Simulation summary

PBE0-D3(BJ)//ωB97X-D3(BJ) gives the gas-phase dissociation MoCpCl(CO) → MoCp(CO) + Cl (remark: not checked against measurements; a ground state's spin is unsure) a BDE at 0 K of 4.49 eV.
PBE0-D3(BJ)//ωB97X-D3(BJ) gives H atom loss from gaseous SnH2(NH2) to form SnH(NH2) (remark: not checked against measurements) a BDE at 0 K of 1.49 eV.
CCSD(T)//ωB97X-D3(BJ) gives O atom loss from gaseous AsOI to form AsI (remark: not checked against measurements) a BDE at 0 K of 5.03 eV.
B2GP-PLYP-D3(BJ)//ωB97X-D3(BJ) predicts that the gas-phase dissociation InClI → InI + Cl (remark: not checked against measurements) has a BDE at 0 K of 1.92 eV.
ωB97M-V//ωB97X-D3(BJ) gives the gas-phase reaction (CuBr)2 → 2 CuBr (remark: not checked against measurements) a BDE at 0 K of 2.26 eV.
PBE0-D3(BJ)//ωB97X-D3(BJ) predicts that the gas-phase dissociation RuMe4 → RuMe3 + CH3 (remark: not checked against measurements) has a BDE at 0 K of 2.59 eV.
r²SCAN-D4//ωB97X-D3(BJ) gives the gas-phase dissociation dmp → (CH3)2NCH2CH2CH + H (parent molecule: 3-dimethylaminopropyl radical) (remark: not checked against measurements; a ground state's spin is unsure) a BDE at 0 K of 4.48 eV.
PBE0-D3(BJ)//ωB97X-D3(BJ) gives the gas-phase dissociation SiF3(Me-amd) → SiF2(Me-amd) + F (Me-amd: N,N'-dimethylacetamidinato) (remark: not checked against measurements) a BDE at 0 K of 6.66 eV.
B2GP-PLYP-D3(BJ)//ωB97X-D3(BJ) gives the gas-phase dissociation GeMe2(iPr) → GeMe(iPr) + CH3 (remark: not checked against measurements) a BDE at 0 K of 2.09 eV.
r²SCAN-D4//ωB97X-D3(BJ) gives Br atom loss from gaseous POBr to form PO (remark: not checked against measurements) a BDE at 0 K of 3.23 eV.
B2GP-PLYP-D3(BJ)//ωB97X-D3(BJ) predicts that Cl atom loss from gaseous Al(SiCl3)Cl2 to form Al(SiCl3)Cl (remark: not checked against measurements) has a BDE at 0 K of 4.87 eV.
B2GP-PLYP-D3(BJ)//ωB97X-D3(BJ) gives the gas-phase dissociation Mo(PMe3) → Mo + PMe3 (remark: not checked against measurements; a ground state's spin is unsure) a BDE at 0 K of 0.54 eV.
ωB97M-V//ωB97X-D3(BJ) predicts that the Zn(SiH3) + SiH3 dissociation channel of the isolated Zn(SiH3)2 molecule (remark: not checked against measurements) has a BDE at 0 K of 2.89 eV.
PBE0-D3(BJ)//ωB97X-D3(BJ) predicts that the gas-phase dissociation ZnMe(OSiMe3) → ZnMe + OSiMe3 (remark: not checked against measurements) has a BDE at 0 K of 4.42 eV.
r²SCAN-D4//ωB97X-D3(BJ) gives I atom loss from gaseous GeCl2I2 to form GeCl2I (remark: not checked against measurements) a BDE at 0 K of 2.33 eV.
PBE0-D3(BJ)//ωB97X-D3(BJ) predicts that the SiCl3 + SiHCl2 dissociation channel of the isolated Si2HCl5 molecule (parent molecule: pentachlorodisilane) (remark: not checked against measurements) has a BDE at 0 K of 3.15 eV.
ωB97M-V//ωB97X-D3(BJ) predicts that the gas-phase dissociation Ni(CO)3(PMe3) → Ni(CO)2(PMe3) + CO (remark: not checked against measurements) has a BDE at 0 K of 1.11 eV.
ωB97M-V//ωB97X-D3(BJ) gives the gas-phase fragmentation of Cu(OH) into atomic copper and OH (remark: not checked against measurements) a BDE at 0 K of 3.15 eV.
B2GP-PLYP-D3(BJ)//ωB97X-D3(BJ) predicts that the gas-phase dissociation BCl2(NHtBu) → BCl2 + NHtBu (remark: not checked against measurements) has a BDE at 0 K of 5.54 eV.
PBE0-D3(BJ)//ωB97X-D3(BJ) predicts that the gas-phase dissociation InMe(Me-amd) → In(Me-amd) + CH3 (Me-amd: N,N'-dimethylacetamidinato) (remark: not checked against measurements) has a BDE at 0 K of 0.92 eV.
PBE0-D3(BJ)//ωB97X-D3(BJ) predicts that the Ir(SiH3) + CO dissociation channel of the isolated Ir(SiH3)(CO) molecule (remark: not checked against measurements; includes a large, rough spin-orbit shift) has a BDE at 0 K of 2.61 eV.
B2GP-PLYP-D3(BJ)//ωB97X-D3(BJ) gives the gas-phase dissociation Ni(CO)2(PH3) → Ni(CO)(PH3) + CO (remark: not checked against measurements) a BDE at 0 K of 1.85 eV.
CCSD(T)//ωB97X-D3(BJ) predicts that the gas-phase dissociation C2H5 → CH3 + CH2 (parent molecule: ethyl radical) (remark: not checked against measurements) has a BDE at 0 K of 4.20 eV.
B2GP-PLYP-D3(BJ)//ωB97X-D3(BJ) predicts that the gas-phase dissociation ZnMe(O2CH) → ZnMe + O2CH (remark: not checked against measurements) has a BDE at 0 K of 4.75 eV.